First-principles data

compound, system, functional, remark, charge state of lowest formation energy with E_F at the silicon valence band edge [e], stable defect charge at the n-type limit of the Si gap (E_F = E_CBM) [e]
V_Si near the interface of HfO₂/SiO₂ on Si(001), "top interface SiO₂/Si(001), no. 1, 3.0 Å on the Si side", DFT-HSE06, one site in one model; shallow levels aren't counted; a nearby site is lower; a lower state of another sort isn't counted, 1, -2